First-principles data

AgGaTe2 (I-42d), Rh substituting for Ag, 1 in 8 / HSE / computed occupied-unoccupied gap 0.000 eV
Sr2ZnWO6 (I4/m), K substituting for Sr, 1 in 6 / HSE / computed occupied-unoccupied gap 0.000 eV / maximum atom-resolved spin moment 0.101 Bohr magnetons
Nb4AsP3 (Pm), Ge substituting for As (site 2 of 2), 1 in 4 / r²SCAN+rVV10 / computed occupied-unoccupied gap 0.000 eV
monoclinic cadmium mercury telluride CdHgTe$_2$ (Pm, monoclinic) / LDA / computed occupied-unoccupied gap 0.000 eV
Sc6ReO12 (R-3) / r²SCAN50 / computed occupied-unoccupied gap 5.070 eV / maximum atom-resolved spin moment 0.588 Bohr magnetons
monoclinic magnesium zirconium oxide Mg$_2$Zr$_3$O$_8$ (C2/m, monoclinic), substitutional vanadium impurity at the Zr site (site 2 of 2), 1 in 6 / HSE / computed occupied-unoccupied gap 2.943 eV / M$_{tot}$ per cell 1 Bohr magnetons / maximum atom-resolved spin moment 0.963 Bohr magnetons
monoclinic Ga$_6$NP$_2$As$_3$ (C2, monoclinic), neutral Ga-on-As antisite defect (GaAs) (site 1 of 3), 36-atom cell / HSE / computed occupied-unoccupied gap 0.000 eV
Fe3Al2Si3 (P-1), Sb substituting for Al (15-fold site), 1 in 8 / AK13 (remark: doubtful) / computed occupied-unoccupied gap 0.000 eV
monoclinic CaB$_2$N$_3$H$_{13}$ (P2$_1$/c, monoclinic), substitutional C impurity at the N site (CN) (site 3 of 3), 1 in 12 / r²SCAN+D3(BJ) / computed occupied-unoccupied gap 2.490 eV
tetragonal GeSi$_3$ (P$\bar{4}$m2, tetragonal), substitutional Co impurity at the Si site (CoSi) (site 3 of 4), 1 in 24 / LDA / computed occupied-unoccupied gap 0.000 eV
rutile stannic oxide (P4$_2$/mnm, tetragonal), substitutional Ag impurity at the Sn site (AgSn), 1 in 8 / r²SCAN+rVV10 / computed occupied-unoccupied gap 0.000 eV
tetragonal silver antimony telluride (I4$_1$/amd, tetragonal), substitutional Pb impurity at the Sb site (PbSb), 1 in 8 / HSE / computed occupied-unoccupied gap 0.000 eV
trigonal InGaAsSb (P3m1, trigonal), substitutional Zn impurity at the Ga site (ZnGa), 1 in 9 / vdW-DF-C09 / computed occupied-unoccupied gap 0.000 eV
stannite copper zinc tin sulfide, substitutional Bi impurity at the S site (BiS), 1 in 16 / GGA-PBEsol / computed occupied-unoccupied gap 0.000 eV
InGa3Se2S2 (P-3m1), Ge substituting for Ga (next to 1 Ga and 3 Se), 1 in 18 / HSE06+D3(BJ) / computed occupied-unoccupied gap 0.000 eV / maximum atom-resolved spin moment 0.135 Bohr magnetons
tetragonal VGeO$_4$ (I$\bar{4}$, tetragonal), neutral vanadium interstitial, 30-atom cell / HSE / computed occupied-unoccupied gap 0.838 eV / M$_{tot}$ per cell 10 Bohr magnetons / maximum atom-resolved spin moment 2.382 Bohr magnetons
trigonal Cd$_6$STe$_5$ (P3m1, trigonal), neutral vacant Cd site (VCd) (site 4 of 6), 36-atom cell / r²SCAN / computed occupied-unoccupied gap 0.000 eV
orthorhombic Ga$_2$Al$_3$P$_4$As (Imm2, orthorhombic), neutral As-on-Al antisite defect (AsAl) (site 2 of 3), 30-atom cell / HSE (remark: doubtful) / computed occupied-unoccupied gap 0.766 eV
monoclinic HgZnSeTe (Pm, monoclinic) / LDA / computed occupied-unoccupied gap 0.074 eV
rhombohedral magnesium zinc sulfide MgZn$_6$S$_7$ (R3m, rhombohedral), substitutional As impurity at the S site (AsS) (site 7 of 7), 1 in 21 / HSE (remark: doubtful) / computed occupied-unoccupied gap 0.965 eV
orthorhombic copper aluminum tin selenide CuAlSnSe$_4$ (Imma, orthorhombic), neutral vacant Se site (VSe) (next to 2 Al, 1 Cu and 1 Sn), 28-atom cell / GGA-PBEsol / computed occupied-unoccupied gap 0.000 eV
CdHgSeTe (P-4m2), Al substituting for Cd, 1 in 8 / GAM / computed occupied-unoccupied gap 0.000 eV
tetragonal potassium silver vanadium oxide KAg$_2$VO$_4$ (I$\bar{4}$2m, tetragonal), neutral vanadium-on-Ag antisite defect, 32-atom cell / DD-RSH-CAM / computed occupied-unoccupied gap 0.000 eV / M$_{tot}$ per cell 4 Bohr magnetons / maximum atom-resolved spin moment 1.639 Bohr magnetons
tetragonal Cd$_4$Se$_3$Te (P$\bar{4}$m2, tetragonal), substitutional Bi impurity at the Se site (BiSe) (site 2 of 2), 1 in 12 / r²SCAN+D4 / computed occupied-unoccupied gap 0.000 eV